First-principles data

EtCOOH adsorbed on fluorinated monoclinic HfO2(-111), with 18.3 F per nm², coverage 0.76 per nm², intact / r²SCAN+rVV10 (remark: the surface is metastable, as it has a lower form; a bond of the surface opens) / E$_{def}$(surface): 0.85 eV / adsorbate preparation energy: 0.21 eV / adsorbate-surface interaction energy relative to the deformed fragments: -2.62 eV / change in nonlocal dispersion energy on adsorption: -0.36 eV
O2 adsorbed on α-cristobalite SiO2(101) with 4.9 single silanols per nm², coverage 0.61 per nm², intact / r²SCAN+rVV10 / E$_{def}$(surface): 0.00 eV / adsorbate preparation energy: 0.00 eV / adsorbate-surface interaction energy relative to the deformed fragments: -0.16 eV / change in nonlocal dispersion energy on adsorption: -0.10 eV / zero-point vibrational energy difference upon adsorption: 0.02 eV / highest normal-mode wavenumber of the adsorbate in the harmonic approximation: 1621 1/cm
TaF$_{5}$ on a clean germanium (100) surface, p(2×2) reconstruction with asymmetric (buckled) dimers, non-dissociative adsorption, θ = 0.78 nm⁻² / r²SCAN+rVV10 / E$_{def}$(surface): 0.25 eV / adsorbate preparation energy: 1.24 eV / adsorbate-surface interaction energy relative to the deformed fragments: -2.62 eV / change in nonlocal dispersion energy on adsorption: -0.27 eV / zero-point vibrational energy difference upon adsorption: 0.00 eV / highest normal-mode wavenumber of the adsorbate in the harmonic approximation: 710 1/cm
hexafluorobutadiene adsorbed on Si(100)-(2×1), with one OH and one H on each dimer, and every OH on the same side of the row, coverage 0.85 per nm², intact / r²SCAN+rVV10 (remark: at best metastable, as a reacted form is lower in r2SCAN+rVV10) / E$_{def}$(surface): 0.04 eV / adsorbate preparation energy: 0.01 eV / adsorbate-surface interaction energy relative to the deformed fragments: -0.46 eV / change in nonlocal dispersion energy on adsorption: -0.25 eV
SOCl$_{2}$ adsorbed on a β-Si$_{3}$N$_{4}$(0001) surface terminated with 6.0 NH$_{2}$ nm⁻² and 6.0 NH nm⁻², non-dissociative adsorption, θ = 0.67 nm⁻² / r²SCAN+rVV10 / E$_{def}$(surface): 0.04 eV / adsorbate preparation energy: 0.06 eV / adsorbate-surface interaction energy relative to the deformed fragments: -0.92 eV / change in nonlocal dispersion energy on adsorption: -0.32 eV / zero-point vibrational energy difference upon adsorption: 0.02 eV / highest normal-mode wavenumber of the adsorbate in the harmonic approximation: 1248 1/cm
ClF$_{3}$ on TiN(111) capped by 1 ML O in the N lattice sites of the next layer, non-dissociative adsorption, θ = 1.08 nm⁻² / r²SCAN+rVV10 (remark: an idealized termination; at best metastable, as a reacted form is lower in r2SCAN+rVV10) / E$_{def}$(surface): 0.02 eV / adsorbate preparation energy: 0.01 eV / adsorbate-surface interaction energy relative to the deformed fragments: -0.40 eV / change in nonlocal dispersion energy on adsorption: -0.20 eV / zero-point vibrational energy difference upon adsorption: 0.01 eV / highest normal-mode wavenumber of the adsorbate in the harmonic approximation: 698 1/cm